compound  space group  case  theory  remark  result
C  Fd-3m  Bi on C's site, charge +1, no free-carrier scattering, 1e20 defects/cm³  r2SCAN + T-matrix and Boltzmann transport  this method missed its lab check on dopants that give free carriers  relative reduction in κ_ph (300 K) 83 %; 300 K thermal resistivity rise due to defects 2.1 m K/kW
clean copper (111) surface  -  ordered monolayer of the phosphonic acid C4H11O3P (R-PO(OH)2 → RPO3H* + ½ H2, R = butyl), 4.55 molecules per nm², 1 per cell  rev-vdW-DF2  this kind of calculation missed its lab check; such tilts were far too large  chain tilt angle from the surface normal 19 deg
α-cristobalite SiO2(101) with 4.9 Q3 silanols (single Si-OH) per nm²  -  reaction O-WCl4* + GeH4 → O-WHCl3* + GeH3Cl (ligand swap with a co-reactant; following O-H* + WCl5 → O-WCl4* + HCl; the grafted W is bonded to one O and one OH of the surface), 1.63 nm² cell  rev-vdW-DF2//r2SCAN+rVV10  not checked against measurements  ΔE_ads before reaction (negative if bound) -0.27 eV; reaction energy from separated reactants to separated products 0.49 eV; reaction energy excluding product desorption (separated reactants to adsorbed products) 0.12 eV; desorption energy of the volatile product 0.36 eV
clean rhodium (111) surface  -  ordered monolayer of the phosphonic acid C12H27O3P (R-PO(OH)2 → RPO3H* + ½ H2, R = dodecyl), 4.02 molecules per nm², 1 per cell  rev-vdW-DF2  this kind of calculation missed its lab check; such changes were mostly too negative  work function shift relative to the uncoated surface -1.88 eV
low-density amorphous structure of InGaZnO4 at 4.75 grams per cubic centimetre  -  Zn atom (neighbours O at 1.89, 1.94 and 2.16 Å; H at 1.82 Å; nearest metal Zn at 2.83 Å; 1.82 Å from the defect) at an O vacancy holding two H (charge 0; as two H on metals; the missing O was bonded to 1 In and 3 Zn; nearest metals Zn at 1.9 Å, In at 2.0 Å, Zn at 2.1 Å, Zn at 2.9 Å and Zn at 3.1 Å)  DFT-r2SCAN  such values missed their lab check; a learned potential made the glass  electric quadrupole interaction constant C_Q(⁶⁷Zn) -29.7 MHz; asymmetry parameter η of the electric field gradient tensor 0.51
wurtzite Al0.75Sc0.25N co-doped with Si on 8.33% of cation sites and C on 8.33% of anion sites  -  stress-free, one quasi-random Al32Sc12Si4C4N44 cell  DFT-r2SCAN  the same calculation in r2SCAN+rVV10 missed its lab check  square of the thickness-mode electromechanical coupling factor k_t 16.3 %
gas-phase reaction AlH3(NMe3) → AlH(NMe3) + H2  -  -  CCSD(T)//PBE0-D3(BJ)  not checked against measurements  enthalpy change of the reaction at 298 K 185.8 kJ/mol
gaseous Ge(CF3)⁻  -  triplet, anion of: (trifluoromethyl)germanium  PBE0-D3(BJ)//ωB97X-D3(BJ)  the singlet is spin-contaminated, so the true gap is probably about twice this  ΔE(triplet → singlet) excluding zero-point energy 0.25 eV